Simulation summary

We ran r²SCAN+rVV10 on the reaction SiCl4 → SiCl3* + Cl* (dissociative adsorption) on bare Si(100), with buckled dimers (p(2×2)) (lateral cell size 1.18 nm²) and found that its zero-point correction to the barrier height measured from the adsorbed reactants is -0.02 eV, its ZPE contribution to the barrier height measured from the separated reactants is -0.01 eV, its ZPE(adsorbed pre-reaction complex) − ZPE(separated reactants) is 0.01 eV and its zero-point correction to the reaction energy (from the separated reactants to the product) is 0.03 eV.